Simulation summary

| Crystal | Case | Method | Remark | Result |
|---|---|---|---|---|
| clean bixbyite In2O3(111) surface | C atom (bonded to H, 2 C and Hf; one of 5 alike) of intact adsorbed HfCp(NMe2)3, surface coverage 0.56 nm⁻² | r2SCAN on r2SCAN+rVV10 geometries | at best metastable, as a reacted form is lower | ground-state q_Bader(C) -0.18 e; net Bader charge of the core-ionized carbon atom, core-hole charge included -1.26 e; Bader electron gain ΔN of the adsorbate in response to core ionization (overestimates the transferred charge) 0.19; CLS_max − CLS_min for C 1s over like atoms (initial state) 0.13 eV |
| α-alumina | Zr_Al–C_O, charge +1, atom: C with 1 O at 1.71 Å, 3 Al at 1.97 to 2.03 Å and 1 Zr at 2.16 Å, part of the defect | DFT-r2SCAN | - | C Bader charge q (ground state) -1.52 e |
| α-cristobalite SiO2(101) with 2.4 OSiMe3 and 2.4 OH per nm² | C atom (in a molecule with no bond to the surface; bonded to 3 H and N; one of 4 alike) of intact adsorbed Mo(NtBu)2(NMe2)2, coverage 0.61 per nm² | r2SCAN on r2SCAN+rVV10 geometries | one of several forms of this termination | ground-state q_Bader(C) 0.38 e; net Bader charge of the core-ionized carbon atom, core-hole charge included -0.77 e; Bader electron gain ΔN of the adsorbate in response to core ionization (overestimates the transferred charge) 0.06; CLS_max − CLS_min for C 1s over like atoms (initial state) 0.36 eV |
| monoclinic HfO2(001) between Ti3AlC(001) electrodes | C atom (bonded to 5 Ti at 2.00 to 2.11 Å; 2.0 Å from the defect's centre; 2.2 Å into the electrode from the electrode's other outer plane) at a Ti vacancy (4.1 Å into the electrode from the electrode's outer plane) in a stack | DFT-r2SCAN | one small model of the interface; the stack's own moments are left out | q_Bader(C) in the ground state -2.05 e |
| bare monoclinic ZrO2(-111) | C atom (bonded to 3 H and N; one of 6 alike) of intact adsorbed SiH(NMe2)3, coverage 0.75 per nm² | r2SCAN on r2SCAN+rVV10 geometries | - | ground-state q_Bader(C) 0.40 e; net Bader charge of the core-ionized carbon atom, core-hole charge included -0.73 e; Bader electron gain ΔN of the adsorbate in response to core ionization (overestimates the transferred charge) 0.12; CLS_max − CLS_min for C 1s over like atoms (initial state) 0.50 eV |
| uncovered (111) face of palladium | C atom (bonded to 3 H and C) of intact adsorbed acetic acid, surface coverage 0.95 nm⁻² | r2SCAN on r2SCAN+rVV10 geometries | the hole is probably overscreened in this small cell; a charge-transfer final state, so the main line may lie higher | net Bader charge of the core-ionized carbon atom, core-hole charge included -1.11 e; Bader electron gain ΔN of the adsorbate in response to core ionization (overestimates the transferred charge) 0.43 |
| bare TiN(100) | C atom (in CH3O; bonded to 3 H and O) of the adsorbed product of the step MeOH → OMe* + H* (MeOH dissociates at a bond to H), coverage 0.86 per nm² | r2SCAN on r2SCAN+rVV10 geometries | the program warned about the relaxation's electronic state; the product may have lower forms; the hole is probably overscreened in this small cell | net Bader charge of the core-ionized carbon atom, core-hole charge included -0.58 e; Bader electron gain ΔN of the adsorbate in response to core ionization (overestimates the transferred charge) 0.42 |
| bare Cu2O(111) surface | C atom (bonded to 3 C and Ru; one of 2 alike) of intact adsorbed Ru(EtCp)2, surface coverage 0.81 nm⁻² | r2SCAN on r2SCAN+rVV10 geometries | another termination may be more stable; the surface is metastable, as it has a lower form | ground-state q_Bader(C) -0.06 e; CLS_max − CLS_min for C 1s over like atoms (initial state) 0.14 eV |
| fluorinated wurtzite ZnO(10-10) with 11.9 F per nm² | C atom (in C5H7O2; bonded to H and 2 C) of reacted acetylacetone (enol) (split into C5H7O2 (on Zn) and H (on O)), surface coverage 0.75 nm⁻² | r2SCAN on r2SCAN+rVV10 geometries | the surface is metastable, as it has a lower form; other products may be lower | ground-state q_Bader(C) 0.04 e; net Bader charge of the core-ionized carbon atom, core-hole charge included -1.27 e; Bader electron gain ΔN of the adsorbate in response to core ionization (overestimates the transferred charge) 0.18 |
| bare m-HfO2(001) surface | C atom (bonded to 3 H and Si, and to Hf of the surface) of intact adsorbed SiMe4, surface coverage 0.95 nm⁻² | r2SCAN on r2SCAN+rVV10 geometries | the surface is metastable, as it has a lower form | ground-state q_Bader(C) -0.81 e; net Bader charge of the core-ionized carbon atom, core-hole charge included -1.48 e; Bader electron gain ΔN of the adsorbate in response to core ionization (overestimates the transferred charge) 0.14 |
| uncovered (110) face of tantalum | C atom (in C2H5Zn; bonded to 2 H, C and Zn) of reacted ZnEt2 (split into C2H5Zn (on Ta) and C2H5 (on Ta)), surface coverage 0.81 nm⁻² | r2SCAN on r2SCAN+rVV10 geometries | other products may be lower | ground-state q_Bader(C) -0.32 e |
| uncovered (111) face of rhodium | C atom (bonded to H and 2 C, and to Rh of the surface; one of 4 alike) of intact adsorbed HfCp(NMe2)3, surface coverage 1.01 nm⁻² | r2SCAN on r2SCAN+rVV10 geometries | partly dissociated, with a bond stretched by over 18% | ground-state q_Bader(C) -0.05 e; net Bader charge of the core-ionized carbon atom, core-hole charge included -1.11 e; Bader electron gain ΔN of the adsorbate in response to core ionization (overestimates the transferred charge) 0.92; CLS_max − CLS_min for C 1s over like atoms (initial state) 0.32 eV |